Computed values

Compound, Symmetry, Case, Theory, Remark, Surface energy γ [J/m2]
hexagonal FeTaB, "P-62m, No. 189", "(10-10) face, d_slab = 5.1 Å", HSE, doubtful: it includes the strain energy of another functional's geometry, 2.7
orthorhombic Pd2MgAs, "Pnma, No. 62", "(001) face, d_slab = 11.2 Å", HSEsol, doubtful: it includes the strain energy of another functional's geometry, 1.2
hexagonal SnTi4C2Se, "P-6m2, No. 187", "(11-20) face, d_slab = 4.8 Å", PET-OMat-S (machine-learned potential), -, 1.9
tetragonal AlIn2AsSb2, "I-4m2, No. 119", "(100) face, d_slab = 4.4 Å", r²SCAN, -, 0.5